Calculated properties

Formula  System  Functional  Remark  Binding energy (positive if bound) relative to interstitial H 6.9 Å into the amorphous HfO2 (Fermi level at the CBM of Si) [eV]
V_O–H complex near the Si(001)/HfO2 interface  0.3 Å into the amorphous HfO2 from interface 1, the upper (001) face of Si against HfO2  HSE06  one site in one model; the defect moves or rebonds away from this site; a nearby site is lower; the passivant doesn't stay bonded at the defect; its depth differs with its charge; not checked against measurements  0.14